3C-silicon carbide (F-43m), Mo-on-C substitution (MoC), charge +2, Mo relaxed off the site, no free-carrier scattering, 1e20 defects/cm³
functional: PBEsol (partly with r2SCAN force constants) + T-matrix and Boltzmann transport
remark: the same calculation in r2SCAN missed its lab check on dopants that give free carriers; the defect's scattering is probably a little low; from a small supercell, whose images affect the defect strongly
mean inverse phonon lifetime at 2 THz from defect-induced force-constant changes alone: 0.52 ns⁻¹
mean inverse phonon lifetime at 3 THz from defect-induced force-constant changes alone: 4.0 ns⁻¹
mean inverse phonon lifetime at 4 THz from defect-induced force-constant changes alone: 35 ns⁻¹
mean inverse phonon lifetime at 6 THz from defect-induced force-constant changes alone: 130 ns⁻¹
mean inverse phonon lifetime at 8 THz from defect-induced force-constant changes alone: 170 ns⁻¹
mean inverse phonon lifetime at 12 THz from defect-induced force-constant changes alone: 140 ns⁻¹